Simulation summary

the transition state of the gas-phase oxidative addition Ru(C2H5)Cp(CO) + HI → RuH(C2H5)CpI(CO) (singlet path) was studied in ωB97X-D3(BJ), where its d(I–H) of the breaking bond equals 1.62 angstrom, its Mayer bond order (MBO) of the I–H bond being broken equals 0.89, its forming Ru–I bond length equals 2.75 angstrom, its forming-bond Ru-I Mayer BO equals 0.53, its forming Ru–H bond length equals 2.48 angstrom and its forming-bond Ru-H Mayer BO equals 0.07. the gas-phase oxidative addition Ru(cymene) + HI → RuH(cymene)I (cymene: p-cymene) was studied in ωB97X-D3(BJ), where its d(I–H) of the broken bond in the product equals 2.95 angstrom, its BO_Mayer(I–H) of the broken bond in the product equals 0.02, its Ru-I distance in the product (new bond) equals 2.57 angstrom, its MBO of the newly formed Ru–I bond in the product equals 1.00, its Ru-H distance in the product (new bond) equals 1.60 angstrom and its MBO of the newly formed Ru–H bond in the product equals 0.92.